Cu2HgSc2S5 (Cm, #8); MACE-MPA-0 (machine-learned potential); volume: 22.5 Å³ per atom
TiSeS4 (P2/m, #10); PET-OMAD-S+D3(BJ) (machine-learned potential) (remark: doubtful: it relaxed to a cell whose proportions differ from the given one's by over 8%); volume: 18.2 Å³ per atom